compound	space group	case	functional	remark	result
TiSi₂	Fddd	S atom occupying a Si lattice site, cell axes in order of increasing length a, b, c	RPBE	not checked against measurements	relative formation energy of S (most stable site = 0) under extreme Ti-rich conditions, at which a native defect forms at no energy cost 0.00 eV; relative formation energy of S (most stable site = 0) under extreme Si-rich conditions, at which a native defect forms at no energy cost 0.00 eV; E_f − E_f,min for S sites at mid-range chemical potentials 0.00 eV
Al₃Sc	Pm3̄m	S atom occupying an Al lattice site	PBEsol	not checked against measurements	relative formation energy of S (most stable site = 0) under extreme Al-rich conditions, at which a native defect forms at no energy cost 0.52 eV; relative formation energy of S (most stable site = 0) under extreme Sc-rich conditions, at which a native defect forms at no energy cost 0.00 eV; E_f − E_f,min for S sites at mid-range chemical potentials 0.00 eV
Al	Fm-3m	off-center S on Al's site	RPBE	not checked against measurements	ΔEf relative to the most stable S site 0.00 eV
Rh	Fm3̄m	S at a substitutional site	RPBE	not checked against measurements	ΔEf relative to the most stable S site 0.00 eV
MoSi2	I4/mmm	S on Si's site	r2SCAN	not checked against measurements	relative formation energy of S (most stable site = 0) under extreme Mo-rich conditions, at which a native defect forms at no energy cost 0.00 eV; relative formation energy of S (most stable site = 0) under extreme Si-rich conditions, at which a native defect forms at no energy cost 1.13 eV; E_f − E_f,min for S sites at mid-range chemical potentials 0.00 eV
Nb	Im3̄m	S at a substitutional site	r2SCAN	not checked against measurements	ΔEf relative to the most stable S site 0.49 eV
CoSi	P2₁3	S substituting for Co in an off-center position	RPBE	not checked against measurements	relative formation energy of S (most stable site = 0) under extreme Co-rich conditions, at which a native defect forms at no energy cost 4.18 eV; relative formation energy of S (most stable site = 0) under extreme Si-rich conditions, at which a native defect forms at no energy cost 0.73 eV; E_f − E_f,min for S sites at mid-range chemical potentials 2.46 eV
NiAl	Pm3̄m	S atom occupying an Al lattice site	PBEsol	not checked against measurements	relative formation energy of S (most stable site = 0) under extreme Ni-rich conditions, at which a native defect forms at no energy cost 0.00 eV; relative formation energy of S (most stable site = 0) under extreme Al-rich conditions, at which a native defect forms at no energy cost 0.86 eV; E_f − E_f,min for S sites at mid-range chemical potentials 0.00 eV
Cu	Fm3̄m	S interstitial	PBEsol	not checked against measurements; may not be converged with the cell's size	ΔEf relative to the most stable S site 2.09 eV
Au	Fm3̄m	S interstitial	RPBE	not checked against measurements; may not be converged with the cell's size	ΔEf relative to the most stable S site 0.84 eV
Mo	Im3̄m	S at a substitutional site	RPBE	not checked against measurements	ΔEf relative to the most stable S site 0.00 eV
RuAl	Pm3̄m	S atom occupying a Ru lattice site	RPBE	not checked against measurements	relative formation energy of S (most stable site = 0) under extreme Ru-rich conditions, at which a native defect forms at no energy cost 2.04 eV; relative formation energy of S (most stable site = 0) under extreme Al-rich conditions, at which a native defect forms at no energy cost 0.00 eV; E_f − E_f,min for S sites at mid-range chemical potentials 1.00 eV
Ru	P63/mmc	S on Ru's site	PBEsol	not checked against measurements	ΔEf relative to the most stable S site 0.00 eV